compound & case & method & remark & ²⁵Mg NQCC [MHz] & net unpaired spin inside the atomic Voronoi polyhedron [electrons] \\
\hline
B1 MgO & defect pair of a substitutional gallium impurity at the magnesium site and a substitutional scandium impurity at the magnesium site, charge +1, spin 1/2, about C2v symmetry, nucleus: Mg with 6 O at 2.07 to 2.11 Å, 4.24 Å from the atom with the most spin, mean of 2 alike & r2SCAN on HSE06 geometries & this charge is never the stable one & -1.79 & 0.009 \\